First-principles data

Formula & Symmetry & Case & Method & Remark & Result \\
\hline
technetium phosphide (Tc₂P₃) & C2/m, #12 & (100) facet, d_slab = 10.2 Å & HSE06 hybrid DFT & - & mean density of states in a window of roughly ±0.2 eV centred on EF 0.355 states/eV per atom \\
vanadium sulfide (V₃S₄) & C2/m, #12 & (010) facet, d_slab = 7.9 Å & SOGGA & not the ground state; doubtful & work function φ 4.79 eV \\
tantalum niobium silver sulfide (TaNbAgS₄) & - & neutral point defect Ag(Nb) in a sheet, pure-element reservoirs, 28-atom supercell & TM & doubtful: it includes the strain energy of another functional's geometry & formation energy 4.71 eV \\
hafnium tungsten silicide (Hf₂WSi₂) & P4/mbm, #127 & (100) facet, d_slab = 13.2 Å & MS-PBEl & - & mean density of states in a window of roughly ±0.2 eV centred on EF 0.628 states/eV per atom \\
yttrium platinum indium germanide (Y₂Pt₄InGe₃) & C222, #21 & point defect Sn(Ge) (8-fold site), site fraction 1/9 & BEEF-vdW & - & mean density of states in a window of roughly ±0.4 eV centred on EF 0.548 states/eV per atom \\
Ca-Mg-Au compound CaMgAu₂ & R-3m, #166 & (11-20) facet, d_slab = 4.7 Å & r2SCAN meta-GGA & - & surface energy σ 0.83 J m-2 \\
Mn-Fe-Co-Ni compound MnFe₂Co₃Ni₆ & P2/m, #10 & point defect Mo(Fe), site fraction 1/4 & GGA-PBEsol & - & mean density of states in a window of roughly ±0.4 eV centred on EF 1.003 states/eV per atom; degree of spin polarisation around EF -7.77 %; net μ_spin per cell 26.27 Bohr magnetons; max. atomic spin moment ms 2.855 Bohr magnetons \\
Fr2SiCl6 & Fm-3m & neutral Fr vacancy, 36-atom cell & GGA-PBEsol & - & net μ_spin per cell 0.997 Bohr magnetons; max. atomic spin moment ms 0.038 Bohr magnetons \\
indium aluminum antimonide (InAl₆Sb₇) & R3m, #160 & - & WC & doubtful: it includes the strain energy of another functional's geometry & E_f -0.12 eV/atom \\
Z-phase TaCrN(100) slab & - & d_slab = 7.5 Å & r2SCAN meta-GGA & - & work function φ 4.21 eV \\
Hf2Cu2Ga & P4/mbm & - & r2SCAN meta-GGA & - & lattice parameter along the a axis 6.534 Å; lattice parameter c 3.840 Å \\
Ti2AlC MAX phase & P63/mmc & Ir substituting for Al, 12.5% Ir & r2SCAN meta-GGA & - & mean density of states in a window of roughly ±0.4 eV centred on EF 0.496 states/eV per atom \\